single Ca atom on free-standing monolayer 1H-MoS2 doped with O at both S sites of one column, where it lands, in a periodic sheet of 81 atoms; r2SCAN+rVV10 (remark: the spin state depends on the k-mesh); E_HOMO − E_vac (atom side): -3.61 eV; E_LUMO vs. vacuum level on the side with the atom: -3.38 eV